r2SCAN gives Y₂Pd₄GaGe₃ (P4̄m2) a formation energy from the elements of -0.84 eV/atom.

r2SCAN+rVV10 gives RbCr5Te8 (C2/m) a formation energy from the elements of -0.57 eV/atom.

r2SCAN gives LiSr2BiO (P4/mmm) a formation energy from the elements of -1.73 eV/atom.

r2SCAN+rVV10 predicts that Na₃Nd₃ZrSe₈ (R3̄m) has a formation energy from the elements of -1.86 eV/atom.

r2SCAN gives NbVGaC (P63mc) a formation energy from the elements of -0.56 eV/atom.

r2SCAN gives GdHfN2 (R-3m) a formation energy from the elements of -1.90 eV/atom.

r2SCAN predicts that RhPtCuZn (F4̄3m) has a formation energy from the elements of -0.29 eV/atom.

r2SCAN+U gives Li₂Mn₃SbO₈ (C2/m) a formation energy from the elements of -2.02 eV/atom.

r2SCAN gives Rb₃CaAs₂O₆ (P3̄m1) a formation energy from the elements of -1.93 eV/atom.

r2SCAN gives SrPd₃In₂ (P6₃/mmc) a formation energy from the elements of -0.66 eV/atom.

r2SCAN gives HfFe₄Au (F4̄3m) a formation energy from the elements of -0.15 eV/atom.

r2SCAN gives CaAl₂Ge₂ (P6₃/mmc) a formation energy from the elements of -0.44 eV/atom.

r2SCAN+rVV10 gives Sr₂Bi (I4/mmm) a formation energy from the elements of -0.95 eV/atom.

r2SCAN gives BaSr5Zn6 (Cmmm) a formation energy from the elements of -0.16 eV/atom.

r2SCAN predicts that Rh₈Pt (I4/mmm) has a formation energy from the elements of -0.01 eV/atom.

r2SCAN gives Ca3Ni3In (Cmcm) a formation energy from the elements of -0.21 eV/atom.